Simulation summary

## YAu7Ga5 (Imm2)
DFT (r2SCAN) results
real part of the dielectric function at 633 nm: -20
imaginary part of the dielectric constant at a wavelength of 633 nm: 22

## NbPd9Au2 (P4/mmm)
DFT (r2SCAN) results
intraband plasma frequency: 3.35 eV
rms electron group velocity at EF: 2.79 ×10⁵ m/s
λ × ρ0: 14.9 ×10⁻¹⁶ Ω m²
plasma frequency along the direction where it is lowest: 3.17 eV
maximum plasma energy ħω_p: 3.44 eV
ρ × λ (best axis): 14.2 ×10⁻¹⁶ Ω m²

## K3ZnMn2F9 (P-3m1)
r²SCAN+U results
net spin moment: 0.00 μB per atom

## Y3Mg3IrPdCu (P-6)
DFT (r2SCAN) results
V/N: 21.1 Å^3/atom

## Eu3Ta2N6 (I4/mmm)
DFT (r2SCAN) results
N-projected spin moment magnitude from a calculation with spin-orbit coupling: 0.13 μ_B
net spin magnetisation including spin-orbit coupling: 18.93 μB per formula unit

## Sr2Ir2InSn3 (Cm)
DFT (r2SCAN) results
second-order elastic constant C11: 85.7 GPa
second-order elastic constant C12: 40.7 GPa
second-order elastic constant C13: 34.6 GPa
second-order elastic constant C22: 140 GPa
second-order elastic constant C23: 74.7 GPa
second-order elastic constant C33: 114 GPa

## Sr2In2Ga (C2/m)
DFT (r2SCAN) results
interband ε2 averaged over 800–2500 nm: 21

## NpSb2O6 (C2/m)
r²SCAN+rVV10 results
hole mass mh at 22 degrees from [10−1]: 0.79 m_e
hole effective mass along the b axis: 1.3 m_e
hole mass mh at 29 degrees from [101]: 2.5 m_e

## Bi2NiCoO6 (P21/c)
r²SCAN+U results
mean Bader charge on bismuth atoms: 2.07 e
mean Bader charge on nickel atoms: 1.33 e
mean Bader charge on cobalt atoms: 1.53 e
mean Bader charge on oxygen atoms: -1.17 e

## BaCaCuGa (R3m)
r²SCAN+rVV10 results
electric field gradient (EFG) Vzz at barium nuclei: -5.41 ×10²¹ V/m²
asymmetry parameter of the electric field gradient at Ba: 0.00
Ba quadrupolar coupling magnitude: 30.9 MHz
highest nuclear quadrupole resonance frequency of barium: 15.4 MHz
electric field gradient (EFG) Vzz at calcium nuclei: 1.52 ×10²¹ V/m²
asymmetry parameter of the electric field gradient at Ca: 0.00

## Bi2CmO4Br (P4/mmm)
DFT (r2SCAN) results
NN Bi–O separation: 2.24 angstrom
Cm–O nearest-neighbor distance: 2.45 angstrom
NN Bi–Br separation: 3.51 angstrom

## CaNiCu4 (P-6m2)
DFT (r2SCAN) results
V/N: 14.3 Å^3/atom

## BaZnTeO5 (C2/c)
DFT (r2SCAN) results
Zn quadrupolar coupling magnitude: 6.06 MHz
highest nuclear quadrupole resonance frequency of zinc: 1.67 MHz
electric field gradient (EFG) Vzz at tellurium nuclei: 15.8 ×10²¹ V/m²
asymmetry parameter of the electric field gradient at Te: 0.18

## K4Ac3NpTe8 (R-3m)
r²SCAN+rVV10 results
mean Bader charge on potassium atoms: 0.80 e
mean Bader charge on actinium atoms: 1.91 e
mean Bader charge on neptunium atoms: 1.72 e
mean Bader charge on tellurium atoms: -1.33 e

## ScCu2Au (I4/mmm)
DFT (r2SCAN) results
Cu quadrupolar coupling magnitude: 10.6 MHz
highest nuclear quadrupole resonance frequency of copper: 5.30 MHz

## Zr6IrZn5 (Cmmm)
DFT (r2SCAN) results
imaginary part of the interband dielectric function at 0.5 eV: 45
imaginary part of the interband dielectric function at 0.75 eV: 53
imaginary part of the interband dielectric function at 1 eV: 41
imaginary part of the interband dielectric function at 1.25 eV: 31
imaginary part of the interband dielectric function at 1.5 eV: 28
imaginary part of the interband dielectric function at 2 eV: 25

## ScGa6 (P4/nbm)
DFT (r2SCAN) results
shortest Ga–Ga distance: 2.37 angstrom
NN Sc–Ga separation: 2.95 angstrom

## C24H44Cu2O10 (P-1)
r²SCAN+rVV10 results
occupation n_2p per O atom: 4.6
centre of gravity of the occupied O 2p states with respect to the top of the valence band: -4.13 eV

## Mo2Ni3Si (Amm2)
DFT (r2SCAN) results
avg. Bader vol. (Mo): 14.0 Å3
avg. Bader vol. (Ni): 11.1 Å3
avg. Bader vol. (Si): 10.9 Å3

## MnFe3Ir12 (P4/mmm)
DFT (r2SCAN) results
Mn 3d PDOS at EF (states/eV/Mn atom): 0.45
Fe 3d PDOS at EF (states/eV/Fe atom): 0.42
Ir 5d PDOS at EF (states/eV/Ir atom): 0.81

## Ru5ZnAl6 (Immm)
DFT (r2SCAN) results
second-order elastic constant C44: 132 GPa
second-order elastic constant C55: 115 GPa
second-order elastic constant C66: 110 GPa

## KMgCl3·6H2O (C2/c)
hybrid DFT (HSE06) results
theoretical VBM–CBM gap: 6.76 eV

## NaAlSn2F8 (P-1)
hybrid DFT (HSE06) results
theoretical VBM–CBM gap: 5.36 eV

## GaVMoO6 (P42nm)
hybrid DFT (HSE06) results
theoretical VBM–CBM gap: 1.83 eV